DFT results

## corundum (alumina), complex formed by a C substitutional on Al and an O self-interstitial (C_{Al}–O_{i}), charge -1, C1 symmetry, local vibrational mode: the highest of 3, shared by the defect's O and C
r2SCAN meta-GGA results
fractional contribution of the defect's carbon atom to the kinetic energy of the mode: 0.61
fractional contribution of the defect's oxygen atom to the kinetic energy of the mode: 0.39
inclination to the c axis of the motion of the carbon atom in the defect: 63 deg

## wurtzite-structure Al0.67Sc0.33N with 2.08% of its cation sites occupied by Lu, stress-free, one quasi-random Al31Sc16LuN48 cell, uniform polarization reversal through the layered hexagonal structure
r2SCAN meta-GGA results
remark: not checked against measurements
energy barrier for polarization reversal: 89.3 meV per formula unit
energy of the switched state relative to the initial state, with the dopant sites unchanged: 2.6 meV per formula unit
switched charge density along c divided by two (Ps): 109.7 μC/cm²

## F atom loss from gaseous RhF(OH) to form Rh(OH)
B2GP-PLYP-D3(BJ)//ωB97X-D3(BJ) results
remark: not checked against measurements
0 K bond dissociation energy: 4.35 eV

## amorphous In-Ga-Zn oxide (In:Ga:Zn = 1:1:2), O atom (bonded to 4 Zn; 2.43 Å from the defect) at an O vacancy (charge +2; the missing O was bonded to 1 In, 1 Ga and 2 Zn; nearest metals Zn at 1.8 Å, In at 2.3 Å, Zn at 2.5 Å, Zn at 3.0 Å and Ga at 3.1 Å)
HSE06 on r2SCAN geometries results
remark: such values missed their lab check; a learned potential made the glass; includes a lasting rearrangement of the glass
¹⁷O quadrupole coupling constant (C_Q): 2.86 MHz

## amorphous In-Ga-Zn oxide (In:Ga:Zn = 1:2:1), O atom (bonded to 2 Ga and 1 Zn; 2.83 Å from the defect) at an O vacancy (charge +2; the missing O was bonded to 1 In, 2 Ga and 1 Zn; nearest metals Ga at 2.4 Å, Zn at 2.5 Å, In at 2.5 Å, Ga at 2.8 Å and Ga at 3.6 Å)
LAK on r2SCAN geometries results
remark: such values missed their lab check; a learned potential made the glass
¹⁷O quadrupole coupling constant (C_Q): 5.11 MHz

## the gas-phase dissociative electron attachment e⁻ + Co(SiH3)(CO)2 → Co(CO)2 + SiH3⁻
B2GP-PLYP-D3(BJ)//ωB97X-D3(BJ) results
remark: not checked against measurements; the double hybrid and the other functionals disagree; a ground state's spin is unsure; spin-contaminated
thermodynamic threshold (T = 0 K): -0.22 eV

## cyclo[CH2CH2CH2CH2CHCH] adsorbed on Mo(321)
detailed balance with unit sticking on rev-vdW-DF2 results
remark: this method missed its lab check on binding energies
log₁₀ of the desorption rate coefficient in s⁻¹ at 200 °C: -3.1
log₁₀ of the desorption rate coefficient in s⁻¹ at 300 °C: 0.5
log₁₀ of the desorption rate coefficient in s⁻¹ at 400 °C: 3.0

## a free-standing (001) film of 6 cation layers cut from polar orthorhombic (Pca21) HfO2, polar axis c, at +3% biaxial strain, with 1 × (OH⁻ added on the positive face and H⁺ added on the negative face) per 28 Å² cell
r2SCAN on r2SCAN+rVV10 geometries results
remark: not checked against measurements; sensitive to the arrangement of H
E_vac(P+ face) − E_vac(P− face): 0.53 eV

## atomic I adsorbed on α-cristobalite SiO2(101) with 4.9 single silanols per nm², coverage 0.61 per nm²
ωB97M-V//r2SCAN+rVV10 results
remark: the same calculation in r2SCAN+rVV10 missed its lab check
adsorption energy (negative if bound): -0.24 eV
E(adsorbate/surface) − E(surface) − ½E(I2): 0.66 eV

## gaseous Nb(NtBu)(NEt2)2, name: (tert-butylimido)bis(diethylamido)niobium
binary-encounter-Bethe (BEB) theory on Hartree-Fock orbitals with an ωB97M-V threshold results
remark: not checked against measurements; Hartree-Fock's electronic state may differ from DFT's
peak total electron-impact ionisation cross-section: 43.1 Å²
E(σ_max) for electron-impact ionization: 76 eV

## gas-phase reaction GeMe(NH2)3 → Ge(NH2)3 + Me
a collision-limit estimate on ωB97M(2)//PBE0-D3(BJ) results
remark: not checked against measurements
log10 k∞ (s⁻¹), upper bound, 200 °C: -18.5
log10 k∞ (s⁻¹), upper bound, 300 °C: -12.1
log10 k∞ (s⁻¹), upper bound, 400 °C: -7.6

## CCO* → C2* + O* on Ru(10-11)
RPBE//rev-vdW-DF2 results
remark: not checked against measurements
energy of reaction with all species adsorbed separately: 0.18 eV

## amorphous In-Ga-O with In:Ga = 1:2, Ga atom (bonded to 5 O at 1.86 to 2.03 Å), defect-free, quenched sample 2
HSE06 on r2SCAN geometries results
remark: such values missed their lab check; a learned potential made the glass
C_Q(⁷¹Ga): -8.2 MHz

## NMe2Pr adsorbed on bare Cu(111), coverage 1.14 per nm², intact
r2SCAN+rVV10 results
energy cost of deforming the surface to its adsorbed geometry: 0.13 eV
distortion energy of the adsorbate, E_dist,ads: 0.10 eV
interaction energy (E_int) of the distorted fragments, adsorbate and surface: -1.37 eV
non-local dispersion part of the adsorption energy: -0.56 eV

## rock-salt magnesium oxide, F interstitial defect (F_{i})
r2SCAN with HSE06 band edges results
remark: a lower state may be missing; the guest may have taken a host atom's site; a further charge may be stable
maximum stable charge state, q_max: 1 e

## CaPdCd2 (Pnma), r2SCAN structure, axes c < a < b
LAK + Boltzmann transport with a constant mean free path results
remark: not checked against measurements
transverse Lorentz-force magnetoresistance Δρ/ρ (mean over three axes, B × MFP = 100 T nm): 4.7 %
transverse Lorentz-force magnetoresistance Δρ/ρ (mean over three axes, B × MFP = 1000 T nm): 87 %
orbital Δρ/ρ (B ∥ I, three-axis average, Bℓ = 100 T nm): 2.3 %
orbital Δρ/ρ (B ∥ I, three-axis average, Bℓ = 1000 T nm): 35 %